Calculated properties

formula	symmetry	method	remark	result
LiCrV(P2O7)2	P1, #1	r²SCAN+U	-	net magnetic moment 0.19 μB per atom
Y3Mg2AgAu3	Amm2, #38	DFT (r2SCAN)	-	elastic constant (C44) 27.9 GPa; elastic constant (C55) 35.0 GPa; elastic constant (C66) 34.6 GPa
Tl3BiI4Br2	C2, #5	r²SCAN+rVV10 shifted to the HSE06 gap	-	calculated onset above band gap 0.31 eV; onset of direct absorption at 10 per μm 3.24 eV; direct absorption at 589 nm 0.00 per μm; efficiency of an ideal solar cell 0.5 μm thick by direct absorption 5.3 %
SrRhGe2	Cmcm, #63	DFT (r2SCAN)	-	unscreened plasma energy of free electrons 4.54 eV; least unscreened plasma energy over polarisations 3.16 eV; lowest plasmon 13.96 eV; plasmonic quality −ε1/ε2 at 633 nm 0.52; sunlight absorbed by an opaque piece 42 %; daylight through a 10 nm film 40 %
Sr3In2Ge3O12	Ia-3d, #230	DFT (r2SCAN)	-	volume 13.4 Å³ per atom
SrPdAgSb2	I-4m2, #119	r²SCAN+rVV10	-	states at the Fermi level per eV per atom of its element (Sr 4d) 0.17; states at the Fermi level per eV per atom of its element (Pd 4d) 0.23; states at the Fermi level per eV per atom of its element (Ag 4d) 0.051; states at the Fermi level per eV per atom of its element (Sb 5s) 0.027; states at the Fermi level per eV per atom of its element (Sb 5p) 0.31
Ta3Mn2Fe	P4/mmm	DFT (r2SCAN)	-	interband ε2 (3 eV) 27; interband ε2 (5 eV) 16
Ta5VIr2	P-4m2, #115	DFT (r2SCAN)	-	states at the Fermi level 0.37 per eV per atom
SrLaCuSe2S	Cmcm, #63	r²SCAN+rVV10	-	band centre from the valence band top (filled shells, Se 4p) -2.16 eV; electrons per atom (filled shells, S 3p) 5.0; band centre from the valence band top (filled shells, S 3p) -3.02 eV
C5H6N2OSe	P21/c, #14	hybrid DFT (HSE06)	-	calculated least direct gap 3.40 eV; calculated band gap with spin-orbit coupling 3.20 eV
AgGa(SeO3)2	Pnma, #62	hybrid DFT (HSE06)	-	calculated least direct gap 4.87 eV; calculated band gap with spin-orbit coupling 4.77 eV; calculated least direct gap with spin-orbit coupling 4.77 eV
La2Ni3PtSb4	P-4m2, #115	DFT (r2SCAN)	-	mean interband ε2 from 800 to 2500 nm 32
Ag2GaAl	Pmm2, #25	DFT (r2SCAN)	-	formation energy -0.01 eV per atom
C18H10BrFNNiS10	P1, #1	r²SCAN+rVV10 shifted to the HSE06 gap	-	calculated onset above band gap 0.01 eV; onset of direct absorption at 10 per μm 0.85 eV; direct absorption at 589 nm 7.1 per μm; efficiency of an ideal solar cell 0.5 μm thick by direct absorption 15.9 %
Pd2SnTe3	P-3m1, #164	r²SCAN+rVV10	-	permittivity at 633 nm (ε1) -14; permittivity at 633 nm (ε2) 23
WNi2Cu	P4/mmm	DFT (r2SCAN)	-	plasma frequency 5.57 eV; rms Fermi velocity 5.23 ×10⁵ m/s; resistivity times mean free path 9.10 ×10⁻¹⁶ Ω m²; lowest plasma frequency 5.21 eV; highest plasma frequency 5.74 eV; resistivity times mean free path along best axis 8.59 ×10⁻¹⁶ Ω m²
La2Ru2Ga2C	C2/m, #12	DFT (r2SCAN)	-	unscreened plasma energy of free electrons 2.94 eV; least unscreened plasma energy over polarisations 2.20 eV; lowest plasmon 13.74 eV; sunlight absorbed by an opaque piece 51 %; daylight through a 10 nm film 26 %; width of hyperbolic range 0.00 eV
Sr2FeAuO6	C2/m	r²SCAN+U	-	formation energy -1.84 eV per atom
C18H20CuN6O10	P-1, #2	r²SCAN+rVV10	-	magnetisation 0.022 T
UNpGa	P-1, #2	DFT (r2SCAN)	-	formation energy -0.23 eV per atom
BaPt2ZnAl	I-4m2	DFT (r2SCAN)	-	wavelength (dip in reflectance) 440 nm; reflectance (dip in reflectance) 46 %
HfS3	P21/m, #11	r²SCAN+rVV10	-	bulk modulus 45 GPa
Rb6AuH2Cl3	C2/m, #12	r²SCAN+rVV10	-	mean electron effective mass 0.90 electron masses
CaZn6Si2	P4/mmm, #123	DFT (r2SCAN)	metallic, and in good metals electrons carry most of the heat	bulk over shear modulus 2.94; longitudinal sound speed 4.61 km/s; transverse sound speed 2.23 km/s; mean sound speed 2.51 km/s; Debye temperature 295 K; minimum lattice thermal conductivity 0.79 W/(m K)